Simulation summary

We ran r²SCAN on KCoSe2 (R3m) and found that its volume is 21.3 Å³/atom.

We ran PBEsol on rubidium mercury scandium fluoride (RbHgScF₆) (P312, trigonal) ([112̄0] axis strained uniaxially by -1.2%) and found that its volume is 19.2 Å³/atom.